[Ru(NH$_{3}$)$_{4}$(H$_{2}$O)$_{2}$]⁴⁺ ion in water, octahedrally coordinated, triplet spin state by ωB97M-V/SMD//B3LYP-D4 with no outer waters -> WBO_min(Ru–NH3) 0.46, maximum Wiberg bond index of the Ru-NH3 bonds 0.53, Wiberg bond index between ruthenium and the aqua ligand 0.45